Q: What does DD-PBE0 on HSE06 geometries give for Ga on Ti's site next to a vacancy of O in rutile TiO2 (space group P42/mnm) (charge 0, spin 1/2, about C1 symmetry, nucleus: Ti with 6 O at 1.84 to 2.06 Å, 2.82 Å from the atom with the most spin) (remark: hardly checked against measurements for such a metal; the defect's images may have set the spin's place; much of the isotropic part may be the PAW potential's error; the orbital term is left out, and may be large)?
A: The isotropic ⁴⁷Ti hyperfine coupling a is 4.36 MHz.